Computed values

## WCrCoIr (space group Pmmm)
r2SCAN meta-GGA results
shortest Co–Ir distance: 2.64 Å
shortest W–Cr distance: 2.64 Å

## Ra2CoF6 (space group I4/mmm)
r2SCAN+U results
shortest Co–F distance: 1.96 Å
shortest Ra–F distance: 2.68 Å

## Ba₃Mg₄Ag₄ (space group Immm, No. 71)
r2SCAN meta-GGA results
shortest Mg–Ag distance: 2.91 Å
shortest Ba–Ag distance: 3.43 Å

## Cs₃Hg₂Br₇ (space group Cmmm, No. 65)
r2SCAN+rVV10 results
shortest Hg–Br distance: 2.70 Å
shortest Cs–Br distance: 3.66 Å

## MgAgP (space group F4̄3m, No. 216)
r2SCAN meta-GGA results
shortest Ag–P distance: 2.64 Å
shortest Mg–P distance: 2.64 Å

## NaTlIn₂Br₄ (space group P2/m, No. 10)
r2SCAN+rVV10 results
shortest Na–Br distance: 3.04 Å
shortest In–Br distance: 3.21 Å
shortest Tl–Br distance: 3.23 Å

## Gd2Pd6Si (space group R-3m)
r2SCAN meta-GGA results
shortest Pd–Si distance: 2.38 Å
shortest Gd–Pd distance: 2.92 Å

## Cs₂CuPuBr₆ (space group C2/m, No. 12)
r2SCAN+rVV10 results
shortest Cu–Br distance: 2.35 Å
shortest Pu–Br distance: 2.85 Å
shortest Cs–Br distance: 3.70 Å